DFT results

## type-II clathrate germanium
r²SCAN + SOC results
remark: The undoped crystal's own electrons and holes change the coefficient by 10 μV/K or more up to 10¹⁸ per cm³ at 900 K, and the second set's often at heavier doping and lower temperature too. Those values hang on the gap, and on giving electrons and holes the same relaxation time. r2SCAN usually makes a gap too narrow. In the DFT code and without spin-orbit coupling, HSE06 gives these bands a gap of 1.43 eV
number density of carriers of each sign without doping at 600 K: 2.9e+15 cm⁻³
number density of carriers of each sign without doping at 900 K: 1.9e+17 cm⁻³

## K2PdS2 (Immm)
r²SCAN + SOC results
remark: The undoped crystal's own electrons and holes change the coefficient by 10 μV/K or more up to 10¹⁸ per cm³ at 900 K, and the second set's often at heavier doping and lower temperature too. Those values hang on the gap, and on giving electrons and holes the same relaxation time. r2SCAN usually makes a gap too narrow. HSE06 gives these bands a gap of 2.24 eV
number density of carriers of each sign without doping at 900 K: 2.8e+17 cm⁻³

## PrCuSn (P6_3/mmc)
r²SCAN + SOC results
remark: The undoped crystal's own electrons and holes change the coefficient by 10 μV/K or more up to 10²¹ per cm³ at 300 K, up to 10²¹ at 600 K and up to 10²¹ at 900 K, and the second set's often at heavier doping and lower temperature too. Those values, of which some even have their sign reversed, hang on the overlap, and on giving electrons and holes the same relaxation time. r2SCAN can close a real gap. In the DFT code and without spin-orbit coupling, HSE06 gives these bands no gap
number density of carriers of each sign without doping at 300 K: 7.9e+20 cm⁻³
number density of carriers of each sign without doping at 600 K: 8.7e+20 cm⁻³
number density of carriers of each sign without doping at 900 K: 1e+21 cm⁻³

## BaSr3Sn2 (Pmc2_1)
r²SCAN + SOC results
remark: The undoped crystal's own electrons and holes change the coefficient by 10 μV/K or more up to 10¹⁹ per cm³ at 600 K and up to 10²⁰ at 900 K, and the second set's often at heavier doping and lower temperature too. Those values, of which some even have their sign reversed, hang on the gap, and on giving electrons and holes the same relaxation time. r2SCAN usually makes a gap too narrow. HSE06 gives these bands a gap of 0.55 eV
number density of carriers of each sign without doping at 300 K: 2.1e+15 cm⁻³
number density of carriers of each sign without doping at 600 K: 5.5e+17 cm⁻³
number density of carriers of each sign without doping at 900 K: 5.9e+18 cm⁻³

## CdI2-type platinum(IV) oxide
r²SCAN + SOC results
number density of carriers of each sign without doping at 900 K: 2.9e+16 cm⁻³

## AgCd2AlTe4 (I-42m)
r²SCAN + SOC results
number density of carriers of each sign without doping at 900 K: 9e+15 cm⁻³

## CoPdP (P4/nmm)
r²SCAN + SOC results
remark: The undoped crystal's own electrons and holes change the coefficient by 10 μV/K or more up to 10²¹ per cm³ at 300 K, up to 10²¹ at 600 K and up to 10²¹ at 900 K, and the second set's often at heavier doping and lower temperature too. Those values, of which some even have their sign reversed, hang on the overlap, and on giving electrons and holes the same relaxation time. r2SCAN can close a real gap. HSE06 gives these bands no gap
number density of carriers of each sign without doping at 300 K: 9.9e+20 cm⁻³
number density of carriers of each sign without doping at 600 K: 1.1e+21 cm⁻³
number density of carriers of each sign without doping at 900 K: 1.4e+21 cm⁻³

## orthorhombic antimony(III) selenide
r²SCAN + SOC results
remark: The undoped crystal's own electrons and holes change the coefficient by 10 μV/K or more up to 10¹⁸ per cm³ at 900 K, and the second set's often at heavier doping and lower temperature too. Those values hang on the gap, and on giving electrons and holes the same relaxation time. r2SCAN usually makes a gap too narrow. HSE06 gives these bands a gap of 1.31 eV
number density of carriers of each sign without doping at 600 K: 6.8e+15 cm⁻³
number density of carriers of each sign without doping at 900 K: 3.8e+17 cm⁻³

## CaPtO3 (Cmcm)
r²SCAN + SOC results
number density of carriers of each sign without doping at 900 K: 3.3e+16 cm⁻³

## Ca4BiAsO (I4mm)
r²SCAN + SOC results
number density of carriers of each sign without doping at 600 K: 8.4e+14 cm⁻³
number density of carriers of each sign without doping at 900 K: 5.4e+16 cm⁻³

## Mo2Se3S (P-6m2)
r²SCAN + SOC results
remark: The undoped crystal's own electrons and holes change the coefficient by 10 μV/K or more up to 10¹⁹ per cm³ at 600 K and up to 10¹⁹ at 900 K, and the second set's often at heavier doping and lower temperature too. Those values, of which some even have their sign reversed, hang on the gap, and on giving electrons and holes the same relaxation time. r2SCAN usually makes a gap too narrow
number density of carriers of each sign without doping at 300 K: 7.7e+15 cm⁻³
number density of carriers of each sign without doping at 600 K: 1.1e+18 cm⁻³
number density of carriers of each sign without doping at 900 K: 8e+18 cm⁻³

## In2Ga3As3S3 (Pmm2)
HSE06 + SOC results
number density of carriers of each sign without doping at 900 K: 5.1e+14 cm⁻³

## Y3In3HfSe8 (R-3m)
r²SCAN + SOC results
remark: The undoped crystal's own electrons and holes change the coefficient by 10 μV/K or more up to 10¹⁸ per cm³ at 600 K and up to 10¹⁹ at 900 K, and the second set's often at heavier doping and lower temperature too. Those values hang on the gap, and on giving electrons and holes the same relaxation time. r2SCAN usually makes a gap too narrow. HSE06 gives these bands a gap of 0.60 eV
number density of carriers of each sign without doping at 300 K: 1.8e+16 cm⁻³
number density of carriers of each sign without doping at 600 K: 1.2e+18 cm⁻³
number density of carriers of each sign without doping at 900 K: 6.4e+18 cm⁻³

## Ca4Cu3Zn2P5 (P6_3/mmc)
r²SCAN + SOC results
remark: The undoped crystal's own electrons and holes change the coefficient by 10 μV/K or more up to 10¹⁹ per cm³ at 300 K, up to 10¹⁹ at 600 K and up to 10²⁰ at 900 K, and the second set's often at heavier doping and lower temperature too. Those values hang on the gap, and on giving electrons and holes the same relaxation time. r2SCAN usually makes a gap too narrow. HSE06 gives these bands a gap of 0.59 eV
number density of carriers of each sign without doping at 300 K: 4.2e+18 cm⁻³
number density of carriers of each sign without doping at 600 K: 2.6e+19 cm⁻³
number density of carriers of each sign without doping at 900 K: 6.1e+19 cm⁻³

## PdSnS (Pca2_1)
r²SCAN + SOC results
remark: The undoped crystal's own electrons and holes change the coefficient by 10 μV/K or more up to 10¹⁹ per cm³ at 300 K, up to 10²⁰ at 600 K and up to 10²⁰ at 900 K, and the second set's often at heavier doping and lower temperature too. Those values, of which some even have their sign reversed, hang on the gap, and on giving electrons and holes the same relaxation time. r2SCAN usually makes a gap too narrow. HSE06 gives these bands a gap of 0.33 eV
number density of carriers of each sign without doping at 300 K: 6.4e+17 cm⁻³
number density of carriers of each sign without doping at 600 K: 1.4e+19 cm⁻³
number density of carriers of each sign without doping at 900 K: 5.6e+19 cm⁻³

## skutterudite IrP3 (Im-3)
r²SCAN + SOC results
remark: The undoped crystal's own electrons and holes change the coefficient by 10 μV/K or more up to 10¹⁸ per cm³ at 600 K and up to 10¹⁹ at 900 K, and the second set's often at heavier doping and lower temperature too. Those values hang on the gap, and on giving electrons and holes the same relaxation time. r2SCAN usually makes a gap too narrow. HSE06 gives these bands a gap of 0.78 eV
number density of carriers of each sign without doping at 300 K: 1.4e+16 cm⁻³
number density of carriers of each sign without doping at 600 K: 1.4e+18 cm⁻³
number density of carriers of each sign without doping at 900 K: 7.9e+18 cm⁻³

## Cu2MgSiSe2S2 (C2)
r²SCAN + SOC results
number density of carriers of each sign without doping at 900 K: 2.2e+15 cm⁻³

## AgGe2As3 (Cc)
r²SCAN + SOC results
remark: The undoped crystal's own electrons and holes change the coefficient by 10 μV/K or more up to 10²⁰ per cm³ at 300 K, up to 10²⁰ at 600 K and up to 10²¹ at 900 K, and the second set's often at heavier doping and lower temperature too. Those values, of which some even have their sign reversed, hang on the overlap, and on giving electrons and holes the same relaxation time. r2SCAN can close a real gap. HSE06 gives these bands no gap
number density of carriers of each sign without doping at 300 K: 9e+19 cm⁻³
number density of carriers of each sign without doping at 600 K: 1.2e+20 cm⁻³
number density of carriers of each sign without doping at 900 K: 1.7e+20 cm⁻³

## PdGa (P2_13)
r²SCAN + SOC results
remark: The undoped crystal's own electrons and holes change the coefficient by 10 μV/K or more up to 10²¹ per cm³ at 300 K, up to 10²¹ at 600 K and up to 10²¹ at 900 K, and the second set's often at heavier doping and lower temperature too. Those values hang on the overlap, and on giving electrons and holes the same relaxation time. HSE06 gives these bands no gap
number density of carriers of each sign without doping at 300 K: 2.5e+21 cm⁻³
number density of carriers of each sign without doping at 600 K: 2.5e+21 cm⁻³
number density of carriers of each sign without doping at 900 K: 2.6e+21 cm⁻³

## PdIn6Ga2O8 (Fm-3m)
r²SCAN + SOC results
remark: The undoped crystal's own electrons and holes change the coefficient by 10 μV/K or more up to 10¹⁸ per cm³ at 900 K, and the second set's often at heavier doping and lower temperature too. Those values hang on the gap, and on giving electrons and holes the same relaxation time. r2SCAN usually makes a gap too narrow. HSE06 gives these bands a gap of 1.86 eV; The holes are so heavy that they may hop rather than move in bands, which the calculation assumes
number density of carriers of each sign without doping at 900 K: 7.2e+16 cm⁻³

## AgCdInSe3 (Cm)
r²SCAN + SOC results
remark: The undoped crystal's own electrons and holes change the coefficient by 10 μV/K or more up to 10¹⁸ per cm³ at 300 K, up to 10¹⁹ at 600 K and up to 10²⁰ at 900 K, and the second set's often at heavier doping and lower temperature too. Those values, of which some even have their sign reversed, hang on the gap, and on giving electrons and holes the same relaxation time. r2SCAN usually makes a gap too narrow. HSE06 gives these bands a gap of 0.71 eV
number density of carriers of each sign without doping at 300 K: 9.4e+16 cm⁻³
number density of carriers of each sign without doping at 600 K: 1.8e+18 cm⁻³
number density of carriers of each sign without doping at 900 K: 6.5e+18 cm⁻³

## zirconium(IV) sulfide (P6_3mc)
r²SCAN + SOC results
remark: The undoped crystal's own electrons and holes change the coefficient by 10 μV/K or more up to 10¹⁸ per cm³ at 900 K, and the second set's often at heavier doping and lower temperature too. Those values hang on the gap, and on giving electrons and holes the same relaxation time. r2SCAN usually makes a gap too narrow. HSE06 gives these bands a gap of 1.77 eV
number density of carriers of each sign without doping at 600 K: 1.5e+15 cm⁻³
number density of carriers of each sign without doping at 900 K: 1.6e+17 cm⁻³

## Cd4Te3S (Pmm2)
r²SCAN + SOC results
remark: The undoped crystal's own electrons and holes change the coefficient by 10 μV/K or more up to 10¹⁸ per cm³ at 900 K, and the second set's often at heavier doping and lower temperature too. Those values hang on the gap, and on giving electrons and holes the same relaxation time. r2SCAN usually makes a gap too narrow. HSE06 gives these bands a gap of 1.15 eV
number density of carriers of each sign without doping at 600 K: 4.5e+15 cm⁻³
number density of carriers of each sign without doping at 900 K: 1.3e+17 cm⁻³

## In4As3P (P-43m)
HSE06 + SOC results
number density of carriers of each sign without doping at 600 K: 2.3e+16 cm⁻³
number density of carriers of each sign without doping at 900 K: 2.9e+17 cm⁻³